Q: What does DFT-r2SCAN give for carbon substituting for aluminum adjacent to silicon substituting for aluminum (C_Al–Si_Al) in α-Al2O3 (space group R-3c) (most favourable atomic arrangement for each defect charge) (remark: not checked against measurements)?
A: The relaxation volume in charge state +2 with the Fermi level at the valence band maximum is -1.1 Å^3, the trace of the relaxation volume tensor for q = +2, EF at the CBM is 14.8 Å^3, the gradient of formation energy against tensile biaxial strain, (001) plane, charge +2, p-type limit (EF at VBM) is 328 meV/% and the linear coefficient of E_f(ε) for uniaxial stress in the [100] direction, ε > 0 in tension, charge state +2, εF at the VBM is 116 meV/%.